A neutral O interstitial (O_i) in trigonal CdSeTe5Zn5 [P3m1, no. 156] (vs. pure elements, 48 atoms/cell) was studied in r2SCAN+D3(BJ), where its ΔEf equals -0.36 eV.

Within WC, a neutral As-on-Ga antisite (site 4 of 4) in Ga8PAs7 [Cmm2] (32-atom cell, from the pure elements) (remark: doubtful: it includes the strain energy of another functional's geometry) is found to have a ΔEf of 2.11 eV.

A neutral Cu-on-P antisite (10-fold site) in Cs3RbCu2P2 [Pm] (32-atom cell, from the pure elements) was studied in DFT-PBEsol, where its ΔEf equals 3.45 eV.

Within DFT-r2SCAN, a neutral Hf-on-Rh antisite (8-fold site) in Hf3Rh4In [R-3m] (32-atom cell, from the pure elements) is found to have a ΔEf of 2.88 eV.